First-principles data

crystal; system; functional; remark; thermodynamic transition level ε(0/-1) relative to the valence band maximum of amorphous InGaZnO4 [eV]
Sn on Ga's site near the interface of amorphous HfO2 on amorphous InGaZnO4; 1.2 Å into the amorphous InGaZnO4 from interface 1; HISS; "one site in one model; a metastable level in HSE06; the glass itself may hold the carrier; includes a wider rearrangement of the stack; the same calculation in HSE06 missed its lab check"; 2.91